First-principles data

Q: What does r2SCAN meta-GGA give for gadolinium indate (GdInO3) in Pnma?
A: The electron mass parallel to the a-axis is 0.39 mₑ, the effective mass of electrons along the crystallographic c axis is 0.41 mₑ and the electron effective mass m_e* along the b direction is 0.42 mₑ.

Q: What does r2SCAN meta-GGA give for SrV2O6 in P-31m?
A: The effective mass of conduction electrons within the a–b plane is 1.2 mₑ.

Task: estimate the r2SCAN+U result for CaIn2CrF6 in Pmmn.
Answer: electron effective mass m_e* along the b direction 0.52 mₑ, electron mass parallel to the a-axis 0.65 mₑ and effective mass of electrons along the crystallographic c axis 0.68 mₑ

Q: What does r2SCAN meta-GGA give for LiNpO2(AsO4) in P-1?
A: The electron effective mass at 13° from [111] is 2.2 mₑ, the electron effective mass at 23° from [01−1] is 6.4 mₑ and the effective electron mass at 11° to the a* axis is 13 mₑ.

Q: What does r2SCAN+U+rVV10 give for Cs2VBr4F2 in C2/m?
A: The electron m* at 13° relative to the c axis is 13 mₑ and the effective electron mass at 13° to the a* axis is 29 mₑ.

Task: estimate the r2SCAN+rVV10 result for C10H6O2S2 in P2_1/c.
Answer: electron effective mass along [101] 1.8 mₑ, effective electron mass at 22° to the a direction 11 mₑ and electron effective mass m_e* along the b direction 16 mₑ

Q: What does r2SCAN+U give for FePaSi2O8 in I-4m2?
A: The effective mass of conduction electrons within the a–b plane is 37 mₑ and the effective mass of electrons along the crystallographic c axis is 15 mₑ.

Task: estimate the r2SCAN+rVV10 result for K3Mg2SnCl9 in P-3m1.
Answer: effective mass of conduction electrons within the a–b plane 0.43 mₑ and effective mass of electrons along the crystallographic c axis 0.55 mₑ

Q: What does r2SCAN+rVV10 give for Cs3SiTe3 in C2/m?
A: The electron m* at 8° relative to the c axis is 0.51 mₑ, the electron effective mass m_e* along the b direction is 0.58 mₑ and the effective electron mass at 8° to the a* axis is 0.89 mₑ.

Task: estimate the r2SCAN+rVV10 result for C16H16N6O8 in C2.
Answer: m_e* (2° from c*) 0.95 mₑ, effective electron mass at 2° to the a direction 4.2 mₑ and electron effective mass m_e* along the b direction 4.5 mₑ

Q: What does r2SCAN meta-GGA give for KNaTeO3·3H2O in P31c?
A: The effective mass of conduction electrons within the a–b plane is 1.9 mₑ and the effective mass of electrons along the crystallographic c axis is 1.1 mₑ.

Task: estimate the r2SCAN+rVV10 result for InRhI6 in C2.
Answer: electron effective mass at 6° from [101] 0.81 mₑ, electron effective mass m_e* along the b direction 1.4 mₑ and electron effective mass at 6° from [10−1] 4.8 mₑ